Calculated properties

With HSE06 ΔSCF, we obtain for a Si atom (bonded to 1 O at 1.66 Å and 2 Si at 2.38 Å; 1.5 Å from the defect's centre; 0.9 Å into the Si from the interface) at an O vacancy (charge 0; 0.3 Å into the Si from the interface) in a stack of SiO2 on Si(001) under 1.5% biaxial tension (remark: atoms' shifts narrowly missed their lab check; one small model of the interface; the frozen core made Si's shifts 12% too large in test molecules) a Si 2p BE shift vs. the same atom without the defect of -0.65 eV. With ωB97M-V//ωB97X-D3(BJ), we obtain for the gas-phase dissociation GeI2⁺ → GeI + I⁺ (remark: not checked against measurements) a reaction energy for dissociation at 0 K of 3.91 eV. With PBE0-D3(BJ) on r2SCAN+rVV10 geometries, we obtain for the reaction Mg-O + H2O → Mg-OH + H-O of one molecule with one Mg-O bond in glassy MgAl2O4 (at a representative 2.05 Å Mg–O bond, with the attacked Mg coordinated by 5 O, and the leaving O by 3 Al and 1 Mg at 96°, 111° and 114° to that bond) (remark: a learned potential made the glass; the attacked bond doesn't fully break) a calculated zone-centre energy gap of the cell at the reaction's saddle point of 6.17 eV and a calculated Γ-point electronic gap of the cell in the reaction's final state of 6.14 eV. Calculations on the nearest metal to an H on metal at an O vacancy holding one H (charge -1; with two electrons trapped on metals) in amorphous InGaZnO4 of low density (4.75 g/cm³) with HSE06 on r2SCAN geometries (remark: such values missed their lab check, which had only other elements; a learned potential made the glass; some sites may ionize in a larger cell; some sites aren't minima in HSE06; most sites are probably less stable than at charge +1) yield a ¹¹⁵In C_Q magnitude (mean of 4 In sites) of 251 MHz, a min abs(C_Q) for ¹¹⁵In over 4 sites where that atom is In of 89 MHz, a ¹¹⁵In C_Q magnitude (max. of 4 In sites) of 436 MHz and a variability (1 SD) in the magnitude of the ¹¹⁵In QCC (C_Q) across 4 In-occupied sites of 164 MHz. Calculations on an O atom (bonded to 3 In and 1 Ga; to 2 In and 1 Ga without the defect; 3.04 Å from the defect) at an O vacancy holding one H (charge +1; as H on metal; the missing O was bonded to 4 In; nearest metals In at 2.2 Å, In at 2.3 Å, In at 2.4 Å, In at 2.5 Å and In at 3.7 Å) in In-Ga-O in the amorphous phase (In:Ga at. ratio 1:1) with LAK on r2SCAN geometries (remark: such values missed their lab check; a learned potential made the glass) yield a ¹⁷O C_Q of -2.89 MHz. With optB88-vdW//r2SCAN+rVV10, we obtain for the reaction [C5H6O2]H* + Hf(NMe2)4 → [C5H6O2]Hf(NMe2)3* + HNMe2 (Hf(NMe2)4 = tetrakis(dimethylamido)hafnium) at a full inhibitor layer of acetylacetone (enol) (bound by Hacac → C5H7O2* + ½ H2; 2.5 per nm²), less one molecule per cell, on bare Ru(0001) (1.57 nm² cell) (remark: not checked against measurements; the separated products may be too high) a ΔE, separated reactants → separated products of -1.58 eV. With RPA@PBEsol//r2SCAN+rVV10, we obtain for Me3SiCl/Mo(110) (clean surface) (molecular adsorption, coverage 0.89 nm⁻²) (remark: not checked against measurements; at best metastable, as a reacted form is lower in r2SCAN+rVV10) a binding energy to the surface (negative if bound) of -0.51 eV. With PBE0-D3(BJ), we obtain for gaseous Rh(MeCp)(cod) (cod: 1,5-cyclooctadiene) a closest Rh-C separation between the central atom and its ligands of 2.097 angstrom, a longest Rh–C coordination distance at the Rh center of 2.271 angstrom, an IAO atomic charge at the Rh center of 0.72 e and a Bader charge of the central Rh atom of 0.48 e. Calculations on the etch step *Cu + *Cl → CuCl(g) (the Cu is an adatom, and takes Cl from the terrace) on Cu(111) with 1.1 Cl/nm² on the terrace (periodic surface cell, 0.88 nm² in area) with transition-state theory on RPBE//r2SCAN+rVV10 (remark: not checked against measurements; a higher saddle may lie on the way; the products lie above the transition state) yield a log10[k(25 °C)/s⁻¹] for crossing the barrier of 11.0, a log10[k(250 °C)/s⁻¹] for crossing the barrier of 11.6 and a log10[k(600 °C)/s⁻¹] for crossing the barrier of 11.9. Calculations on a free-standing 4.95 nm thick (111) film of Al3Sc (space group Pm-3m) (21 atomic layers, 300 K, current along [10-1]) with r²SCAN (remark: not checked against measurements) yield a width-normalised ballistic conductance for a chemical potential shift of -0.2 eV of 27.7 G₀/nm, a width-normalised ballistic conductance for a chemical potential shift of -0.1 eV of 26.5 G₀/nm, a width-normalised ballistic conductance for a chemical potential shift of +0.1 eV of 25.1 G₀/nm and a width-normalised ballistic conductance for a chemical potential shift of +0.2 eV of 23.9 G₀/nm. Calculations on F/diamond(100), coverage 11.9 F nm⁻², adsorbed on the clean 2×1 reconstruction with symmetric dimers (periodic surface cell, 1.01 nm² in area) with r2SCAN+rVV10 (remark: r2SCAN+rVV10's magnetism here may be an artefact) yield a mean net atomic charge (Bader) before modification, surface C that gains 1 added F neighbours of -0.04 e, a mean net atomic charge (Bader) after modification, surface C with 1 added F neighbors of 0.65 e, a mean d(C–C) of intact back bonds, pre-modification, surface C receiving 1 added F of 1.469 angstrom and a mean d(C–C) of intact back bonds, post-modification, surface C with 1 added F of 1.564 angstrom. Calculations on an As–vacancy defect pair (As_Si–V_O) in alpha-quartz SiO2 (ground-state structure at each charge state q) with r²SCAN (remark: the supercell may bias an open shell's anisotropy; not checked against measurements) yield a slope of the defect formation energy versus biaxial strain in the (001) plane (tensile positive) for charge state 0 of 10 meV/%, a dE_f/dε for uniaxial stress ∥ [100] (ε > 0 in tension, q = 0, min. over orientations) of -1 meV/% and a maximum ∂E_form/∂ε over orientations, uniaxial tension along [100] with lateral relaxation, charge state 0 of 9 meV/%. With r2SCAN+rVV10//rev-vdW-DF2, we obtain for the reaction TaCp(CO)2* → TaCp(CO)* + CO* on Al-terminated Al3Ta(110) (remark: the same calculation in rev-vdW-DF2 missed its lab check) a reaction barrier measured from the adsorbed reactant of 0.57 eV. With rev-vdW-DF2//r2SCAN+rVV10, we obtain for NH3 adsorbed on chlorinated α-Al2O3(0001), with 5.1 terminal Cl and 5.1 bridging OH per nm² (coverage 0.73 per nm², reacted: NH4 (with H from the surface, unbound)) (remark: not checked against measurements; other products may be lower) a ΔE_ads, reactive, from the gas phase (exothermic < 0) of -1.64 eV. With r²SCAN, we obtain for C on Si's site at the perfect screw dislocation in Si (space group Fd-3m) (Burgers vector 1/2⟨110⟩, line along ⟨110⟩, core structure: glide set, reconstructed with a double period, one defect per 15.4 Å of line) (remark: this method missed its lab check) a defect–dislocation binding energy at E_F = E_V + 0.21 eV, positive for attraction of 0.28 eV and a defect–dislocation binding energy at E_F = E_V + 0.57 eV, positive for attraction of 0.28 eV. Calculations on the Σ55 (756)[11-2] symmetric tilt grain boundary in fcc Rh with r²SCAN (remark: not checked against measurements) yield a W_sep referenced to bulk-cut surfaces after relaxation of 3.66 J m-2 and a Griffith work of fracture of the perfect crystal on the boundary planes of 4.89 J m-2. With r²SCAN, we obtain for interstitial Ti (Ti_i) diffusion in MoN (space group Pnma, orthorhombic) (b < c < a) a Q_B(Ti, TS) from Bader charge analysis of 1.42 e, a μ(Ti) at the transition state of 0.0 μ_B, a relaxation volume at the saddle point of 21.1 Å3, a shortest Ti-N interatomic distance at the saddle point of 1.93 angstrom and a shortest Ti-Mo interatomic distance at the saddle point of 2.36 angstrom. Calculations on pyridine adsorbed on fluorinated bixbyite Y2O3(111), with 3.1 bridging F per nm² (coverage 0.52 per nm², intact) with r2SCAN+rVV10 (remark: not checked against measurements) yield a binding energy to the surface (negative if bound) of -1.36 eV. With CCSD(T)//PBE0-D3(BJ), we obtain for the gas-phase reaction Rh(Me-amd)(cod) → Rh(cod) + Me-amd (Me-amd: N,N'-dimethylacetamidinato, cod: 1,5-cyclooctadiene) (remark: not checked against measurements; the program warned about an electronic state) a reaction enthalpy for bond cleavage at 298 K of 415.2 kJ/mol. Calculations on a C interstitial (C_i) in zinc blende Si0.5Ge0.5 (space group F-43m, cubic) (an ordered alloy, charge +1, spin 1/2, about C2v symmetry, nucleus: Si with 1 C at 1.84 Å and 3 Ge at 2.38 to 2.52 Å, 1.84 Å from the atom with the most spin, mean of 2 alike) with DD-PBE0 on HSE06 geometries (remark: sensitive to the k-mesh) yield an integrated spin magnetization in the atom's Voronoi volume of 0.016 electrons. Calculations on HF-induced scission of the Si–O linkage of SiH3-OH in the aqueous phase (extra explicit waters: 3, etchant: 1 M, mechanism: associative) with ωB97M-V/SMD//B3LYP-D4 (remark: this method missed its lab check; no saddle was found, so a constrained structure stands in for it) yield a relative Gibbs energy of TS3 (Si-O scission, 25 °C, separated reactants = 0) of 10.9 kJ/mol. Calculations on an O atom (bonded to 3 In and 1 Ga; 3.34 Å from the defect) at interstitial H (charge +1; as a hydroxyl; nearest metals In at 2.4 Å, In at 2.8 Å, Zn at 2.8 Å, In at 2.8 Å and In at 2.9 Å) in amorphous In-Ga-Zn-O (In:Ga:Zn = 3:1:1) with r²SCAN (remark: not checked against measurements; a learned potential made the glass; without the cell's charged background, about 0.2 eV higher per unit of positive charge; with the core hole its sign may differ) yield an O 1s binding energy shift in the initial-state approximation, relative to the O mean in the pristine film of 0.88 eV and a change in the atom's initial-state O 1s binding energy on introducing the defect of 0.01 eV. Calculations on Hf-site Os (Os_Hf) in m-HfO2 (overall spin moment 2 μB when the defect charge is 0, 1 μB when it is -1) with HSE06 + one-dimensional multiphonon theory (remark: such values missed their lab check badly, and real capture can be far faster) yield a direct NMP electron capture cross section, 300 K, charge state 0 of 5.7e-20 cm², a direct NMP electron capture cross section, 150 K, charge state 0 of 2.3e-20 cm², a direct NMP electron capture cross section, 450 K, charge state 0 of 2.1e-19 cm², an electron capture coefficient C_n at 300 K by direct multiphonon capture, initial charge state 0 of 5.3e-13 cm³/s and a local Arrhenius activation energy of the electron-capture cross-section σ_n at about 300 K, trap charge 0 before capture of 0.07 eV. With RPBE//rev-vdW-DF2, we obtain for the surface reaction CH3NH(ads) → CH2NH(ads) + H(ads) on the Mo/N-terminated (001) plane of β-Mo2N a reaction barrier measured from the adsorbed reactant of 0.98 eV. With harmonic transition-state theory on optB88-vdW//rev-vdW-DF2, we obtain for CNH2(ads) → NH2(ads) + C(ads) on Si-terminated TaSi2(10-12) (remark: the same calculation in rev-vdW-DF2 missed its lab check on barriers; the surface itself rearranges) a log10 k_fwd (s⁻¹) at 200 °C of 1.9, a log10 k_fwd (s⁻¹) at 300 °C of 3.9, a log10 k_fwd (s⁻¹) at 400 °C of 5.3 and a log10 of the backward rate constant in site⁻¹ s⁻¹ at 300 °C and unit coverages of -1.2. Calculations on calcium-doped HfO2, monoclinic P21/c polymorph, 3.12% cation-site substitution, 1.56% of O sites vacant as compensation (lattice-matched to the polar phase's (001) plane under +1% biaxial strain, own minimum-energy orientation, cation disorder from a single Hf31CaO63 SQS) with r2SCAN+rVV10 yield a β of 99.0 degrees, a volume per cation of 34.57 Å3 and an average biaxial film stress σ_f (compressive negative) of 3.3 GPa. With TASK, we obtain for interstitial H near the interface of amorphous Hf0.5Zr0.5O2 on amorphous SiO2 (4.5 Å into the amorphous Hf0.5Zr0.5O2 from interface 1, bonded to 1 O at charge +2, bonded to 1 Hf + 1 Zr at charge -2) (remark: one site in one model; its depth differs with its charge; the same calculation in HSE06 missed its lab check) an E_t − E_v (+1/-1), a-Hf0.5Zr0.5O2 of 3.42 eV. Calculations on SiCl3OC(CH3)(CHC(CH3)(O)) adsorption on Co/Si-terminated CoSi(100) with detailed balance with unit sticking on optB88-vdW//rev-vdW-DF2 (remark: the same calculation in rev-vdW-DF2 missed its lab check on binding energies; a lower, chelated state may have been missed) yield a base-10 logarithm of the desorption rate constant in s⁻¹ at 200 °C of -4.0, a base-10 logarithm of the desorption rate constant in s⁻¹ at 300 °C of 0.1 and a base-10 logarithm of the desorption rate constant in s⁻¹ at 400 °C of 3.0. With LC-ωPBE-D3(BJ)/SMD//B3LYP-D4, we obtain for the aqueous cleavage of the Ga-P bond of Ga(OH)2(H2O)-PH2 (a cluster model of GaP) by water (no further explicit waters, etchant at 1 mol/L, hydrolysis) (remark: this method missed its lab check; includes the metal's uptake of water; the metal may hold too few waters) a ΔG of the reactant complex vs. separated reactants (25 °C) of 6.2 kJ/mol, a Gibbs energy of the first transition state relative to the separated reactants (2 H transfers, 25 °C) of 74.0 kJ/mol, a ΔG(intermediate) vs. separated reactants (bond intact, no new ligand on the metal except H2O, 25 °C) of 5.8 kJ/mol and a G(product complex) − G(separated reactants) at 25 °C of 5.0 kJ/mol. With PBE0-D3(BJ)//ωB97X-D3(BJ), we obtain for the gas-phase dissociative electron attachment e⁻ + Mo(PhEt)(CO)3 → Mo(CO)3⁻ + PhEt (PhEt: ethylbenzene) (remark: not checked against measurements) a thermochemical threshold E_th(0 K) of 1.41 eV. With r2SCAN+rVV10, we obtain for polar orthorhombic (Pca21) HfO2 with Al on 6.25% of the cation sites and compensating vacancies on 1.56% of the O sites ((001) film at +2% biaxial strain, one quasi-random Hf30Al2O63 cell, uniform polarization reversal through the tetragonal structure) (remark: not checked against measurements; the tetragonal structure is no minimum here, so the path may pass by others) an energy difference between the reversed and initial states at fixed dopant positions of 32.6 meV per formula unit and a spontaneous polarization P_s (half the switched charge along c) of 36.0 μC/cm2. With r²SCAN, we obtain for W (space group Im-3m, cubic) (under uniaxial strain perpendicular to (100), in-plane lattice parameters fixed) a relative change in volume ΔV/V_0 under 1.2% tensile strain of 1.2 %, a relative change in volume ΔV/V_0 under 3% tensile strain of 3.0 %, a relative change in volume ΔV/V_0 under 6% tensile strain of 6.0 %, a relative change in volume ΔV/V_0 under 9% tensile strain of 9.0 %, a relative change in volume ΔV/V_0 under 12% tensile strain of 12.0 % and a relative change in volume ΔV/V_0 under 15% tensile strain of 15.0 %.